Simulation summary

formula	symmetry	method	remark	site magnetic moment (max.) [μB]	saturation magnetization [T]	abs(P(EF)) [%]	energy gain of the FM state over the most stable alternative spin configuration [meV per magnetic atom]
Hf3Co2Si3	Cmcm, orthorhombic	r²SCAN	the magnetic order is undecided	0.68	0.13	24	0.0